Calculated properties

compound	functional	r(Mo–Cl) of the reacting bond in the first reactant [Å]	MBO of the reacting Mo–Cl bond in reactant 1	Hirshfeld atomic charge on molybdenum in reactant 1 [e]	reacting H-O bond distance in reactant 2 [Å]	Mayer bond order (MBO) of the reactive H–O bond in the second reactant
reaction of MoO2(CH3O)Cl with CH3OH to form MoO2(CH3O)2 and HCl in the gas phase	ωB97X-D3(BJ)	2.26	0.95	0.94	0.96	0.98